formula  space group  system  lab value  theory  result
Al5Rh3Ca2  Ibam, no. 72  -  -  r2SCAN  ρ 4.83 g cm⁻³; signed distance to the hull of all other phases (positive above) 97 meV per atom; cohesive energy Ec 4.58 eV per atom; DOS at the Fermi level 0.54 per eV per atom
MnGa4  Im-3m  -  -  r²SCAN+rVV10  ρ 6.49 g cm⁻³; signed distance to the hull of all other phases (positive above) -25 meV per atom; cohesive energy Ec 3.26 eV per atom; DOS at the Fermi level 0.22 per eV per atom
Sn2Li2Se3  C2/m, no. 12  -  -  r2SCAN  ρ 4.67 g cm⁻³; signed distance to the hull of all other phases (positive above) 47 meV per atom
Bi2BaO6  P-31m, no. 162  -  -  r2SCAN  ρ 6.86 g cm⁻³; signed distance to the hull of all other phases (positive above) -9 meV per atom; cohesive energy Ec 4.10 eV per atom
Ba3MnNb2O9  P-3m1  -  density = 6.337 g/cm³ (perovskite, theoretical density from lattice constants)  r²SCAN+U  ρ 6.27 g cm⁻³; signed distance to the hull of all other phases (positive above) -59 meV per atom
Au2Se3O10  Cmc21, no. 36  -  -  r²SCAN+D4  ρ 5.95 g cm⁻³; signed distance to the hull of all other phases (positive above) 7 meV per atom
UCrSe4  P2/m, no. 10  -  -  r²SCAN+rVV10  ρ 6.57 g cm⁻³; signed distance to the hull of all other phases (positive above) 50 meV per atom; cohesive energy Ec 4.51 eV per atom
BaZn5  Cmcm  -  -  r²SCAN+rVV10  ρ 6.66 g cm⁻³; signed distance to the hull of all other phases (positive above) -43 meV per atom; cohesive energy Ec 2.03 eV per atom; DOS at the Fermi level 0.35 per eV per atom
Fe6CoSi  R3m  -  -  r2SCAN  ρ 7.72 g cm⁻³; signed distance to the hull of all other phases (positive above) 14 meV per atom; cohesive energy Ec 4.84 eV per atom; DOS at the Fermi level 0.56 per eV per atom
Y3Ni6Ga2  Im-3m  -  -  r2SCAN  ρ 7.27 g cm⁻³; signed distance to the hull of all other phases (positive above) -12 meV per atom; cohesive energy Ec 4.70 eV per atom; DOS at the Fermi level 0.64 per eV per atom
RhIn7Hg16Ag8Se32  P1, no. 1  NSP calculation  -  r²SCAN+rVV10  ρ 7.00 g cm⁻³; cohesive energy Ec 2.62 eV per atom; DOS at the Fermi level 0.018 per eV per atom
AlGeO3  P-31m, no. 162  -  -  r2SCAN  ρ 4.21 g cm⁻³; signed distance to the hull of all other phases (positive above) 19 meV per atom; cohesive energy Ec 5.66 eV per atom